Calculated properties

compound, space group, system, functional, result
orthorhombic Y3Sc2GaN6 (yttrium scandium gallium nitride), Pmm2, fixed Y3Sc2InN6 cell, HSE06, mean nearest-neighbour (NN) spacing 2.308 angstrom; average distance from the Ga site to its 6 nearest neighbors 2.308 angstrom
trigonal Ga5Al3Se7S, P3m1, strained +3% in shear between [11-20] and [0001], r²SCAN+D3(BJ), mean nearest-neighbour (NN) spacing 2.433 angstrom; shortest center-to-vertex distance in the Ga coordination polyhedron 2.373 angstrom; largest Ga–ligand distance in the first coordination shell 2.481 angstrom
orthorhombic TaPtSi (tantalum platinum silicide), Pnma, "+1.5% (001) biaxial strain, out-of-plane dimension fixed", r2SCAN, mean nearest-neighbour (NN) spacing 2.483 angstrom; shortest center-to-vertex distance in the Pt coordination polyhedron 2.393 angstrom; largest Pt–ligand distance in the first coordination shell 2.530 angstrom
tetragonal Rh-Co-Ni-Al compound Rh6CoNiAl8, I4/mmm, "+3% (001) biaxial strain, out-of-plane dimension fixed", r2SCAN, mean nearest-neighbour (NN) spacing 2.593 angstrom; shortest center-to-vertex distance in the Ni coordination polyhedron 2.549 angstrom; largest Ni–ligand distance in the first coordination shell 2.549 angstrom
1T-ZrTe2, P-3m1, +1.2% shear strain between [11-20] and [1-100], r²SCAN+D3(BJ), mean nearest-neighbour (NN) spacing 2.898 angstrom; shortest center-to-vertex distance in the Zr coordination polyhedron 2.898 angstrom; largest Zr–ligand distance in the first coordination shell 2.907 angstrom
tetragonal AgNaAl2Te4 (silver sodium aluminum telluride), I-4, fixed AgCuAl2Te4 cell, PBEsol, mean nearest-neighbour (NN) spacing 2.600 angstrom; average distance from the Na site to its 4 nearest neighbors 2.791 angstrom
monoclinic VMo2S4 (vanadium molybdenum sulfide), C2/m, "+2.4% uniaxial deformation along [001], cell otherwise fixed", PBEsol, mean nearest-neighbour (NN) spacing 2.379 angstrom; shortest center-to-vertex distance in the S coordination polyhedron 2.365 angstrom; largest S–ligand distance in the first coordination shell 2.595 angstrom
monoclinic ZrO2, P21/c, +1.5% shear strain between [010] and [100], HSE06, mean nearest-neighbour (NN) spacing 2.083 angstrom; shortest center-to-vertex distance in the Zr coordination polyhedron 2.037 angstrom; largest Zr–ligand distance in the first coordination shell 2.274 angstrom